Simulation summary

## Sr2CuInO3S (space group P4/nmm), (001) biaxial strain, ε = +1.6%
HSE results
perpendicular strain ε⊥ along the (001) normal: -1.532 %

## TaTiNb4Si4 (space group P4/m), (001) biaxial strain, ε = +1%
r²SCAN results
perpendicular strain ε⊥ along the (001) normal: -0.791 %

## ordered Ba3In0.5Ga0.5O5 (space group I-42m), (001) biaxial strain, ε = +1.5%
r²SCAN results
perpendicular strain ε⊥ along the (001) normal: -1.293 %

## CuTlTe2 (space group I-42d), (001) biaxial strain, ε = -1.5%
r²SCAN results
perpendicular strain ε⊥ along the (001) normal: 1.821 %